Calculations on Mn4Pt3Ni in #123 (keeping the Mn4Co3Ni lattice) with GGA-PBEsol yield a calculated bandgap of 0.0 eV. With r2SCAN+D3(BJ), we obtain for CsNa2H2F in #71 a calculated bandgap of 3.3 eV. With TM, we obtain for LaHfTaO6 in #102 a calculated bandgap of 3.4 eV. Calculations on Ag8Al in #139 (+3% biaxial (110) strain at constant perpendicular cell length) with LDA yield a calculated bandgap of 0.0 eV. With GW (G0W0 from HSE06), we obtain for Ba4Te3O in Pm-3m a calculated bandgap of 1.7 eV. With HSE06, we obtain for YC6 in #166 a calculated bandgap of 0.0 eV. With mTASK, we obtain for BaScO2F in #123 a calculated bandgap of 4.8 eV. Calculations on LaPt2Sn in #166 with GGA-PBEsol yield a calculated bandgap of 0.0 eV. Calculations on VPt5 in Cmmm with GGA-PBEsol yield a calculated bandgap of 0.0 eV. Calculations on Sn5Si7 in #8 with SG4 yield a calculated bandgap of 0.0 eV. With HSE12, we obtain for AlPbO3 in #162 (-0.5% uniaxial deformation along [11-20]) a calculated bandgap of 1.8 eV. With HSE06, we obtain for Sc5InN6 in #164 a calculated bandgap of 1.4 eV. With HSE06, we obtain for Ag4Au2TaNbS8 in P-4m2 a calculated bandgap of 2.1 eV. With r2SCAN+D3(BJ), we obtain for In3GaSe3S in R3m a calculated bandgap of 0.9 eV. With r²SCAN, we obtain for V6Al2C in Immm a calculated bandgap of 0.0 eV. With LDA, we obtain for Bi2SSe2 in #12 a calculated bandgap of 0.6 eV. Calculations on BaSr2S3 in #164 with r²SCAN yield a calculated bandgap of 2.7 eV. With LDA, we obtain for Nb6C2ON3 in #8 a calculated bandgap of 0.0 eV. With r²SCAN, we obtain for GeAs2Te4 in #166 a calculated bandgap of 0.3 eV. With LDA, we obtain for w-boron nitride (+2.4% [11-20] uniaxial strain, lateral dimensions fixed) a calculated bandgap of 5.0 eV. In experiments on unstrained BN (hexagonal, P63/mmc), the band gap is 5.96 eV (quasi-direct). With PBEsol+D3(BJ), we obtain for Al4AsSb3 in I-42m (on the lattice of Ga4AsSb3) a calculated bandgap of 1.0 eV. Calculations on Ga2S2Te in #109 with AM05 yield a calculated bandgap of 2.0 eV. Calculations on MnRe3Ga4Si4 in #107 with HSE06 yield a calculated bandgap of 0.9 eV. Calculations on AgAuAl2O4 in #187 (+3% uniaxial deformation along [0001]) with PBEsol+D3 yield a calculated bandgap of 0.3 eV. With GGA-PBEsol, we obtain for SrLaTi2O6 in #121 a calculated bandgap of 0.0 eV. Calculations on K3InCl6 in #148 with GGA-PBEsol yield a calculated bandgap of 3.8 eV. Calculations on Sr6Pb2SO in #225 with r2SCAN0 yield a calculated bandgap of 1.0 eV. With GGA-PBEsol, we obtain for Cs2PbClI2Br3 in #42 a calculated bandgap of 0.0 eV. With GGA-PBEsol, we obtain for Cs2PbF6 in P-3m1 (at 4.5 GPa) a calculated bandgap of 3.7 eV. With BEEF-vdW, we obtain for Ta2Nb2Pt in #8 (+2.4% uniaxial deformation along [010]) a calculated bandgap of 0.0 eV. Calculations on GaN in P42/mnm (at 12 GPa) with LDA yield a calculated bandgap of 2.4 eV. In experiments on GaN (phase not stated) at ambient pressure, the band gap is 3.4 eV (direct, approximate). Calculations on β-vanadia (+2.4% biaxial (001) strain at constant perpendicular cell length) with r2SCAN+D3(BJ) yield a calculated bandgap of 1.7 eV. As measured, unstrained V2O5 (Pmmn) has a band gap of 2.23 eV.